DFT results

compound	functional	result
AlBr2 adsorbed on Al/Sc-terminated Al3Sc(111)	rev-vdW-DF2	minimum Al(ads)-Al(surf) bond distance 2.65 Å; shortest Al–Sc bond length between adsorbate and surface 2.96 Å; shortest Br–Sc bond length between adsorbate and surface 2.80 Å; longest Al-Br bond length in the adsorbate 2.42 Å
Al(CH3CH(CH2)CH3)2Cp adsorbed on Al-terminated θ-CuAl2(001)	rev-vdW-DF2	minimum Al(ads)-Al(surf) bond distance 2.75 Å; shortest C–Al bond length between adsorbate and surface 2.08 Å; longest Al-C bond length in the adsorbate 2.03 Å; largest C-C bond length inside the adsorbate 1.54 Å